Computed values

r²SCAN+U gives K$_{2}$MnVF$_{6}$ (No. 225) an electrons per atom (filled shells, F 2p) of 5.7 and a band centre from the valence band top (filled shells, F 2p) of -6.32 eV.